{"formula": "Cr5V3(110) surface", "sg": "P4/mmm", "case": "slab thickness = 6.1 Å", "xc": "r²SCAN+rVV10", "work function [eV]": 5.0}
{"formula": "Al2In4PAs5", "sg": "P3m1", "case": "neutral Al antisite on the As site (site 5 of 5), 36-atom simulation cell, with respect to the elemental phases", "xc": "r²SCAN", "defect formation energy [eV]": 2.9}